Calculated properties

PBE gives the (010) surface plane of orthorhombic NiFeB$_2$ (Pmn2$_1$) (5.1 Å thin film) (remark: doubtful) a DOS within ~0.2 eV of E$_F$ of 0.789 states/eV per atom.
PBE predicts that rhombohedral Hf$_8$C$_5$ (R$\bar{3}$m) has a DOS within ~0.4 eV of E$_F$ of 0.385 states/eV per atom.
WC gives Li2TaNbO6 (R3) (remark: doubtful: it includes the strain energy of another functional's geometry) a mixing energy relative to LiNbO$_3$ and LiTaO$_3$ in the R3c structure of 2.385 meV per atom.
LDA gives a 2D slab of orthorhombic Sn$_2$PbO$_3$ (Pmmn) (1L) a conduction band minimum below the vacuum level of 2.59 eV.
PBEsol predicts that $\mathrm{V_{Ti}}^{0}$ (site 2 of 2) in rhombohedral ordered Hf$_{0.25}$Ti$_{0.75}$N (R$\bar{3}$m) (32-site supercell) has a DOS within ~0.4 eV of E$_F$ of 0.367 states/eV per atom.
PBE predicts that a thin film exposing the (001) face of Al$_4$Ti (parent-cubic {310} orientation, thickness of about 10 Å, with replacement of the outermost aluminum by platinum) has a DOS within ~0.2 eV of E$_F$ of 0.767 states/eV per atom.
PET-OMat-S (machine-learned potential) predicts that the (10$\bar{1}$1) surface plane of rhombohedral Sn$_4$As$_3$ (R$\bar{3}$m) (3.6 Å thin film) has a surface energy of 0.47 J/m².
revPBE predicts that the (110) surface plane of rock-salt chromium nitride (Fm$\bar{3}$m) (8.6 Å thin film) (remark: not the ground state; doubtful) has a calculated E$_{gap}$ of 0.00 eV.
PET-MAD-S 1.6 (machine-learned potential) predicts that rhombohedral Zn$_3$Cd$_2$S$_4$Se (R3m) has a lowest ω$_{opt}$(Γ) (< 0 if imaginary) of 31.31 cm⁻¹.
In the lab, MnSi (P213) shows an ordered moment of 0.4 μB (B20, for Mn, approximate, helical ordered state). PBE gives B20 manganese monosilicide (P2$_1$3) a DOS within ~0.2 eV of E$_F$ of 0.636 states/eV per atom, a spin polarization around the Fermi energy of -42.39 % and a highest spin magnetic moment among all atomic sites of 0.958 Bohr magnetons.
r2SCAN gives $\mathrm{Si_{Mg}}^{0}$ in orthorhombic ZnMgSiO$_4$ (Imma) (28-site supercell) a mean outward relaxation of the nearest neighbours around the defect of 0.014 Å and a largest host-atom relaxation distance of 0.407 Å.
PBEsol gives a thin film exposing the (010) face of Al$_2$GaP$_3$ (parent-cubic {110} orientation, thickness of about 12 Å, with replacement of the outermost phosphorus by nitrogen) a calculated E$_{gap}$ of 0.74 eV.
MACE-MPA-0 (machine-learned potential) gives trigonal ordered ZnS$_{0.625}$Se$_{0.375}$ (P3m1) an elastic tensor component C$_{44}$ of 25.16 GPa.
PET-OMAD-S (machine-learned potential) predicts that a 2D slab of monoclinic InSb$_3$Te$_6$ (Cm) (1L) (remark: doubtful: it includes the strain energy of another functional's geometry) has a ΔE$_f$ of -0.13 eV atom⁻¹.
PET-MAD-S 1.6 (machine-learned potential) gives $\mathrm{N_{i}}^{0}$ in hexagonal Be (beryllium) (P6$_3$/mmc) (36-atom supercell, referenced to the pure elements) a defect formation energy of 1.27 eV.
MACE-MPA-0 (machine-learned potential) gives orthorhombic Al$_2$NiCo (Cmcm) (remark: without LO-TO splitting) a highest phonon wavenumber at q = 0 (without LO–TO splitting) of 348 cm⁻¹.